- GeN2Zn (11-20) surface (space group R3m), 8.0 Å thick layer: PBE+D3 electron affinity 4.9 eV